{"compound": "clean Si(001)-2×1", "system": "reaction Si3H8(g) → Si3H7* + H* (dissociative adsorption) at the two atoms of one dimer (bare Si and bare Si), 2.36 nm² cell", "method": "rev-vdW-DF2//r2SCAN+rVV10", "remark": "not checked against measurements", "pre-reaction adsorption energy, negative when bound [eV]": -0.78, "reaction energy relative to the separated reactants [eV]": -2.45}
{"compound": "gallium(III) phosphide (GaP)", "system": "As on the P site, 1 × 10²⁰ neutral defects per cubic centimeter", "method": "PBEsol (partly with r2SCAN force constants) + T-matrix and Boltzmann transport", "remark": "the same calculation in r2SCAN missed its lab check", "κ_ph at T = 200 K [W m-1 K-1]": 90.5, "κ_ph at T = 400 K [W m-1 K-1]": 45.1, "κ_ph at T = 600 K [W m-1 K-1]": 29.5}
{"compound": "one Mo adatom on strained Cu(111) (ε_xx = ε_yy = +3%)", "method": "DFT (PBEsol)", "remark": "not checked against measurements", "activation energy for adatom hopping along the easiest direction [eV]": 0.018}
{"compound": "As dangling bond (backed by one Al, one Ga and one In) with added OH near the interface of Al2O3 on As-terminated In0.5Ga0.5As(001)", "system": "interface 2: In0.5Ga0.5As(001)/Al2O3, lower In0.5Ga0.5As face, As termination, 0.8 Å into In0.5Ga0.5As", "method": "HSE06 hybrid DFT", "remark": "one site in one model; the defect moves or rebonds away from this site; the site was built around H, so may be tight; a lower structure may be missing; the passivant doesn't stay bonded at the defect; not checked against measurements", "binding energy (positive if bound) relative to a free OH radical (Fermi level at mid-gap of In0.5Ga0.5As) [eV]": 3.07}